Computed values

Within r2SCAN+U, TlNpVO₆ [C2] is found to have an E_VBM − E_VBM(opposite spin) of 0.05 eV and an energy separation between the spin-up and spin-down conduction band minima of 0.46 eV. Cs3CoO4 [Pnma] was studied in r2SCAN+U, where its E_VBM − E_VBM(opposite spin) equals 0.19 eV and its energy separation between the spin-up and spin-down conduction band minima equals 0.44 eV. Within r²SCAN, Na₂Cr₂USe₆ [C2/m] is found to have an E_VBM − E_VBM(opposite spin) of 0.79 eV and an energy separation between the spin-up and spin-down conduction band minima of 1.14 eV. MnCrTeO₆ [C2/c] was studied in r2SCAN+U, where its E_VBM − E_VBM(opposite spin) equals 0.97 eV and its energy separation between the spin-up and spin-down conduction band minima equals 2.09 eV. AgGa₄S₇ [Pmn2₁] was studied in r2SCAN+rVV10, where its E_VBM − E_VBM(opposite spin) equals 0.11 eV and its energy separation between the spin-up and spin-down conduction band minima equals 2.65 eV. Within r2SCAN+U, Ni₂Mn₃Fe(PO₄)₆ [P1] is found to have an E_VBM − E_VBM(opposite spin) of 0.84 eV and an energy separation between the spin-up and spin-down conduction band minima of 0.38 eV. Within r2SCAN+U, BaTmFe₄O₇ [P2₁] is found to have an E_VBM − E_VBM(opposite spin) of 0.09 eV and an energy separation between the spin-up and spin-down conduction band minima of 0.16 eV. Na4CeNp3S8 [R-3m] was studied in r²SCAN, where its E_VBM − E_VBM(opposite spin) equals 2.34 eV and its energy separation between the spin-up and spin-down conduction band minima equals 0.52 eV. Within r2SCAN+rVV10, USnTe₄ [Cmc2₁] is found to have an E_VBM − E_VBM(opposite spin) of 0.03 eV and an energy separation between the spin-up and spin-down conduction band minima of 0.64 eV. Sr₃Ca₅Mn₅Ti₃O₂₄ [P1] was studied in r2SCAN+U, where its E_VBM − E_VBM(opposite spin) equals 0.04 eV and its energy separation between the spin-up and spin-down conduction band minima equals 0.00 eV. Within r2SCAN+U, LaCeO2Cl2 [P4mm] is found to have an E_VBM − E_VBM(opposite spin) of 2.70 eV and an energy separation between the spin-up and spin-down conduction band minima of 0.37 eV. Li2PaNpO6 [R-3] was studied in r²SCAN, where its E_VBM − E_VBM(opposite spin) equals 1.84 eV and its energy separation between the spin-up and spin-down conduction band minima equals 0.48 eV. Within r²SCAN, Sr2AmTaO6 [P21/c] is found to have an E_VBM − E_VBM(opposite spin) of 2.57 eV and an energy separation between the spin-up and spin-down conduction band minima of 1.59 eV. Co₃OF₅ [P1̄] was studied in r2SCAN+U, where its E_VBM − E_VBM(opposite spin) equals 0.11 eV and its energy separation between the spin-up and spin-down conduction band minima equals 2.18 eV. Within r2SCAN+rVV10, BaCeAuTeSe₂ [Cmcm] is found to have an E_VBM − E_VBM(opposite spin) of 0.55 eV and an energy separation between the spin-up and spin-down conduction band minima of 0.13 eV. Within r2SCAN+U, CoFeCrO₄ [P4₁22] is found to have an E_VBM − E_VBM(opposite spin) of 0.21 eV and an energy separation between the spin-up and spin-down conduction band minima of 1.11 eV. Within r²SCAN, K₂Pa(PO₄)₂ [P3̄] is found to have an E_VBM − E_VBM(opposite spin) of 3.55 eV and an energy separation between the spin-up and spin-down conduction band minima of 0.19 eV. Within r2SCAN+U, Y₂CuGe₄O₁₂ [P1̄] is found to have an E_VBM − E_VBM(opposite spin) of 0.16 eV and an energy separation between the spin-up and spin-down conduction band minima of 1.16 eV. Within r2SCAN+U, Ca2AlWO6 [P21/c] is found to have an E_VBM − E_VBM(opposite spin) of 2.36 eV and an energy separation between the spin-up and spin-down conduction band minima of 0.45 eV. Within r²SCAN, Li₂CeBiS₄ [P2/m] is found to have an E_VBM − E_VBM(opposite spin) of 1.42 eV and an energy separation between the spin-up and spin-down conduction band minima of 0.01 eV. CaLaMnFeO6 [Pc] was studied in r2SCAN+U, where its E_VBM − E_VBM(opposite spin) equals 0.60 eV and its energy separation between the spin-up and spin-down conduction band minima equals 0.02 eV. Nb₂MoO₆ [C2/m] was studied in r2SCAN+U, where its E_VBM − E_VBM(opposite spin) equals 1.04 eV and its energy separation between the spin-up and spin-down conduction band minima equals 0.14 eV. Within r2SCAN+U, BaCrWO₆ [C2] is found to have an E_VBM − E_VBM(opposite spin) of 0.78 eV and an energy separation between the spin-up and spin-down conduction band minima of 1.46 eV. C₁₄H₈CuN₄S₂ [C2/c] was studied in r2SCAN+rVV10, where its E_VBM − E_VBM(opposite spin) equals 0.20 eV and its energy separation between the spin-up and spin-down conduction band minima equals 0.70 eV.